Simulation summary

crystal & theory & remark & result \\
\hline
LaPd$_{3}$ on 3C-SiC(100) & r2SCAN with HSE06 band edges & this method failed its lab check & n-type Schottky barrier height 0.82 eV; p-type Schottky barrier height 1.40 eV \\
R-3m BaSiF6(11-20) on P63/mmc MoSe2(0001) & r2SCAN+rVV10 & - & W$_{sep}$ 0.26 J m⁻²; shortest interfacial contact distance 3.05 angstrom; interface dipole (ID) 0.22 eV \\